Computed values

rev-vdW-DF2//r²SCAN+rVV10 predicts that a neutral Sn atom on Ga's site in GaAs (001) (clean, c(4x4) beta reconstruction) (1.28 nm² cell) (remark: r2SCAN+rVV10 missed its lab check) has a segregation energy from the ninth atomic layer to the third atomic layer (negative if favourable) of -0.56 eV, a segregation energy from the ninth atomic layer to the fifth atomic layer (negative if favourable) of -0.24 eV and a segregation energy from the ninth atomic layer to the seventh atomic layer (negative if favourable) of -0.08 eV.